DFT results

r2SCAN predicts that triclinic K₂ZnSbS₄H (P-1, triclinic) has a net moment of 0.00 μB per atom.
r2SCAN predicts that monoclinic CuNa₄TeO₆ (P2/c, monoclinic) has a shear modulus of 49 GPa and a Young's modulus of 121 GPa.
r2SCAN+rVV10 gives tetragonal BiPd₆Ti (P4/mmm, tetragonal) a shear modulus of 61 GPa and a Young's modulus of 163 GPa.
r2SCAN+rVV10 predicts that monoclinic CrSb₇As₂₄Te₄₈ (Cm, monoclinic) (remark: the magnetic order is undecided) has a largest atomic moment of 3.12 μB, a magnetisation of 0.01 T and a lead of parallel spins over the best other order of 0.0 meV per magnetic atom.
r2SCAN+D4 predicts that Sb2PSe2 (C2/m) has a bulk modulus of 30 GPa.
r2SCAN+rVV10 predicts that monoclinic Cs₃HTe₂ (P2₁/c, monoclinic) has a depth of the self-trapped hole's level of 0.61 eV and a hole self-trapping energy of 0.21 eV.
G0W0@r2SCAN, with spin-orbit coupling where it matters, averaged at 300 K, over all directions gives SbSe2 (C2/m) (start: r²SCAN, carriers: holes) a mean hole mass by G0W0 of 0.34 mₑ.
r2SCAN gives Sr16Pd19Zn12B (P-6m2) (no spin) a density of 6.17 g/cm³, a cohesive energy of 3.28 eV/atom and a states at Fermi level of 0.388 per eV per atom.
r2SCAN predicts that a neutral O vacancy in rhombohedral IrNiMg₂O₆ (R3, rhombohedral) (O-rich) has a defect formation energy of 3.16 eV.
HSE06 predicts that monoclinic WLa₂SrO₇ (P2₁/c, monoclinic) has a theoretical least direct gap of 4.33 eV.
r2SCAN+rVV10 gives tetragonal ordered InAs₀.₅P₀.₅ (P-4m2, tetragonal) a shear modulus of 31 GPa and a Young's modulus of 80 GPa.
r2SCAN predicts that interstitial B in Fe7Ni3 (C2/m) has a binding energy of one added B atom of -0.51 eV, a volume that one added B atom takes up of 7.7 Å³ and a change of the cell's net moment with one B atom added of -1.87 μB.
r2SCAN predicts that monoclinic CaGe₄O₉ (C2, monoclinic) has a density of 4.65 g/cm³, an energy above competing phases of 27 meV/atom and a cohesive energy of 5.14 eV/atom. When CaGe4O9 (hexagonal) is measured, the density is 4.61 g/cm³.
an optimally tuned hybrid (PBE-based) predicts that Ag2GeS3 (Cmc21) has a tuned share of exact exchange at short range of 27.5 % and a spread of the Wannier function that it's tuned on of 2.11 Å².
the single-layer tool (HSE06, on r2SCAN+D4's structure) predicts that orthorhombic ordered GeSe₀.₅S₀.₅ (Pmc2₁, orthorhombic) has a band gap of a free layer in HSE06 of 2.26 eV.
r2SCAN+rVV10 gives rhombohedral ScLi₃O₃ (R-3, rhombohedral) a net moment of 0.00 μB per atom.
r2SCAN+D4 predicts that the (101) face of orthorhombic AlLa₃C₃ (Pmma, orthorhombic) (remark: perhaps lowered by a distortion) has a surface energy of 0.96 J/m².
the study of a defect (r2SCAN+rVV10, against HSE06's band edges) predicts that an interstitial Zn atom in tetragonal BiAl₂P (I-42d, tetragonal) has a defect's formation energy in mid-gap, under the growth that favours it of 1.80 eV and an interstitial's formation energy in mid-gap, from its element of 1.80 eV.
r2SCAN predicts that monoclinic Zn₂SrK₂O₄ (C2/m, monoclinic) has an energy of formation of -1.86 eV per atom.
the study of adsorption in HSE06+D4 (starting from r2SCAN's structures) gives the (210) face of orthorhombic In₂MgGeN₄ (Pmn2₁, orthorhombic) (slab: large) an adsorption energy of H by HSE06+D4 of -1.66 eV.
r2SCAN predicts that Mg8In7RuF40 (C2) has a volume of 13.1 Å³ per atom.
HSE06 predicts that AlSb (F-43m) has a theoretical band gap of 1.76 eV. In experiments on AlSb (F-43m), the band gap is 1.65 eV (zincblende).
PBEsol gives monoclinic V₂Ti₂C₃ (C2/m, monoclinic) an energy of formation of -0.78 eV per atom.
r2SCAN gives orthorhombic NiYGe₂ (Cmcm, orthorhombic) an energy of formation of -0.75 eV per atom.